(1̄11)-oriented monoclinic ZrO₂ after surface hydroxylation (4.5 × 10¹⁴ OH/cm² in bridging sites), surface Zr atom (bonded to 6 O, and to N of the adsorbate; 1.4 Å below the adsorbate-free surface's top heavy atom; one of 2 alike) beside intact adsorbed Zr(NEtMe)4, coverage 0.75 per nm² | PBEsol ΔSCF on r²SCAN+rVV10 geometries (remark: its lab check passed, but had no case like this; its calibration, in a metal, may not carry over; a bond of the surface opens; less sure for a transition metal in a compound) | E_B(Zr 3d5/2) (adsorbate-free surface E_vac = 0, calibrated to one experimental line) 185.69 eV